Simulation summary

r2SCAN + transition-state theory with r2SCAN vibrations predicts that the Si vacancy on Si-terminated C11b WSi2(101) (ideal cut, lowest-energy termination) (remark: this method missed its lab check on pure metals' adatoms; this ideal face wouldn't be stable in equilibrium; may not be converged with the cell's size) has a decimal logarithm of the thickness-weighted surface mass diffusivity δD in cm³/s at 100 °C, across [010], in the stoichiometric crystal of -57.4, a decimal logarithm of the thickness-weighted surface mass diffusivity δD in cm³/s at 300 °C, across [010], in the stoichiometric crystal of -40.2 and a decimal logarithm of the thickness-weighted surface mass diffusivity δD in cm³/s at 400 °C, across [010], in the stoichiometric crystal of -35.4.